DFT results

When (Mg, Zr)-codoped w-AlN with Mg on 16.7% and Zr on 16.7% of cation sites (stress-free, one Al<sub>32</sub>Mg<sub>8</sub>Zr<sub>8</sub>N<sub>48</sub> SQS, homogeneous ferroelectric reversal along the path through the layered-hexagonal nonpolar reference) is calculated with DFT-LDA (remark: not checked against measurements), the switching barrier is 74.3 meV per formula unit, the energy of the reversed state relative to the start, with the dopants left in place is -6.6 meV per formula unit and the spontaneous polarization (half the charge switched along c) is 114.3 μC/cm². We ran DFT (PBEsol) on polar orthorhombic (Pca21) HfO<sub>2</sub> with 12.5% Ce on the cation sites, the dopants filling adjacent cation planes in turn, normal to the a axis (Hf<sub>28</sub>Ce<sub>4</sub>O<sub>64</sub> cell at zero stress, coherent polarization reversal via the tetragonal structure) (remark: not checked against measurements; the tetragonal structure is no minimum here, so the path may pass by others) and found that its switching barrier is 54.3 meV per formula unit, its energy of the reversed state relative to the start, with the dopants left in place is -0.1 meV per formula unit and its spontaneous polarization (half the charge switched along c) is 50.6 μC/cm². We ran DFT (PBEsol) on (Ca, Si)-codoped w-Al<sub>0.67</sub>Sc<sub>0.33</sub>N with Ca on 4.17% and Si on 4.17% of cation sites (unstressed, one Al<sub>28</sub>Sc<sub>16</sub>Si<sub>2</sub>Ca<sub>2</sub>N<sub>48</sub> SQS, +P to −P along the lowest unconstrained path located, 48 f.u. switched) (remark: not checked against measurements) and found that its switching barrier is 56.3 meV per formula unit. We ran r²SCAN+rVV10 on Y-doped polar orthorhombic ZrO<sub>2</sub> (Pca2₁) with Y on 6.25% of cation sites and charge-compensating vacancies on 1.56% of O sites (Zr<sub>30</sub>Y<sub>2</sub>O<sub>63</sub> SQS (one configuration), (001) film strained biaxially by -1%, collective polarization reversal with role reversal of polar and spacer layers) (remark: not checked against measurements) and found that its switching barrier is 35.6 meV per formula unit, its energy of the reversed state relative to the start, with the dopants left in place is 19.6 meV per formula unit and its spontaneous polarization (half the charge switched along c) is 50.4 μC/cm². When o-Hf<sub>0.75</sub>Zr<sub>0.25</sub>O<sub>2</sub> (Pca2₁, polar) with 4.69% of O sites vacant and uncompensated (zero stress, one Hf<sub>24</sub>Zr<sub>8</sub>O<sub>61</sub> SQS supercell, coherent switching path through the t-phase) is calculated with HSE06 on r²SCAN+rVV10 geometries (remark: not checked against measurements), the switching barrier is 62.4 meV per formula unit. We ran DFT-LDA on wurtzite GaN with Y on 33.3% of the cation sites ((0001) film at -2% biaxial strain, one quasi-random Ga32Y16N48 cell, uniform polarization reversal through the layered hexagonal structure) (remark: not checked against measurements) and found that its switching barrier is 403.9 meV per formula unit and its energy of the reversed state relative to the start, with the dopants left in place is 1.3 meV per formula unit. We ran DFT (PBEsol) on Gd-doped polar orthorhombic Hf<sub>0.5</sub>Zr<sub>0.5</sub>O<sub>2</sub> (Pca2₁) with Gd on 6.25% of cation sites and charge-compensating vacancies on 1.56% of O sites ((001) film, -2% biaxial strain, Hf<sub>15</sub>Zr<sub>15</sub>Gd<sub>2</sub>O<sub>63</sub> SQS cell, homogeneous polarization switching via Pbcm with O crossing the cation planes) (remark: not checked against measurements) and found that its switching barrier is 132.6 meV per formula unit, its energy of the reversed state relative to the start, with the dopants left in place is 2.7 meV per formula unit and its spontaneous polarization (half the charge switched along c) is 65.6 μC/cm². When FE-phase HfO<sub>2</sub> (Pca21) with [Al] = 12.5% of cation sites, compensating [V_O] = 3.12% of O sites and the dopants filling consecutive cation c-planes one by one (unstressed, Hf<sub>28</sub>Al<sub>4</sub>O<sub>62</sub> simulation cell, polarization switching of 32 f.u. along the lowest unconstrained path identified) is calculated with r2SCAN meta-GGA (remark: not checked against measurements), the switching barrier is 33.5 meV per formula unit. We ran r²SCAN+rVV10 on Ga–Sc co-doped polar o-phase Hf<sub>0.5</sub>Zr<sub>0.5</sub>O<sub>2</sub> (Pca2_1) with Ga on 6.25% and Sc on 6.25% of cation sites, compensated by vacancies on 3.12% of O sites (unstressed, one Hf<sub>14</sub>Zr<sub>14</sub>Ga<sub>2</sub>Sc<sub>2</sub>O<sub>62</sub> SQS, +P to −P along the lowest unconstrained path located, 32 f.u. switched) (remark: not checked against measurements; a more distorted form of the stress-free polar phase is lower) and found that its switching barrier is 30.8 meV per formula unit. When Ti-doped polar orthorhombic HfO<sub>2</sub> (Pca2₁) with Ti on 3.12% of cation sites (zero stress, one Hf<sub>31</sub>TiO<sub>64</sub> SQS supercell, coherent switching path through the t-phase) is calculated with DFT (PBEsol) (remark: not checked against measurements), the switching barrier is 73.0 meV per formula unit, the energy of the reversed state relative to the start, with the dopants left in place is 0.0 meV per formula unit and the spontaneous polarization (half the charge switched along c) is 54.5 μC/cm². We ran DFT-LDA on polar orthorhombic (Pca21) ZrO2 with Ga on 6.25% of the cation sites, Sc on 6.25% of the cation sites and compensating vacancies on 3.12% of the O sites (stress-free, one quasi-random Zr28Ga2Sc2O62 cell, lowest unconstrained path found for polarization reversal in 32 formula units) (remark: not checked against measurements; the polar phase is strongly distorted) and found that its switching barrier is 42.4 meV per formula unit. We ran r2SCAN meta-GGA on polar orthorhombic (Pca21) Hf0.5Zr0.5O2 with S on 3.12% of the anion sites (stress-free, one quasi-random Hf16Zr16O62S2 cell, lowest unconstrained path found for polarization reversal in 32 formula units) (remark: not checked against measurements) and found that its switching barrier is 37.6 meV per formula unit.